Computed values

| Compound | Symmetry | System | Method | Remark | Result |
|---|---|---|---|---|---|
| TaAs | I4₁md | freestanding NW (wire axis ∥ [100], D = 1.24 nm), periodic Ta₁₂As₁₂ cell of 24 atoms, current parallel to the wire, at 300 K | RPBE on rescaled r2SCAN geometries | not checked against measurements; partly reconstructed from the ideal cut | ballistic conductance (Fermi level shifted by -0.1 eV) 2.42 G₀; ballistic conductance (Fermi level shifted by +0.1 eV) 2.95 G₀; ballistic conductance (Fermi level shifted by +0.2 eV) 4.01 G₀ |
| GaN | - | complex formed by B on the Ga site and a Be interstitial (B_Ga–Beᵢ), charge +1, spin 1/2, about Cs symmetry, nucleus: Ga with 4 N at 1.93 to 2.04 Å, 3.25 Å from the atom with the most spin, mean of 2 alike | r2SCAN on HSE06 geometries | this charge is never the stable one | quadrupole coupling eQVzz/h of ⁶⁹Ga 17.9 MHz; net spin on the atom (in its Voronoi cell) 0.008 electrons |
| TiSi | Pnma | Sc on Ti's site | r2SCAN meta-GGA | - | Bader charge of Sc 1.41 e; magnetic moment of Sc 0 μB; relaxation volume 5.8 Å³; shortest Sc-Si distance 2.61 Å; shortest Sc-Ti distance 3.20 Å |
| β-Ga₂O₃ | - | complex formed by Mg on the Ga site and Zn on the Ga site (Mg_Ga–Zn_Ga), charge -1, spin 1/2, on the Ga site with 4 O at a mean 1.84 Å and the Ga site with 6 O at a mean 2.00 Å, about C1 symmetry, nucleus: Ga with 4 O at 1.81 to 1.88 Å, 1.88 Å from the atom with the most spin | DD-PBE0 on HSE06 geometries | - | quadrupole coupling eQVzz/h of ⁶⁹Ga 25.6 MHz; net spin on the atom (in its Voronoi cell) -0.006 electrons |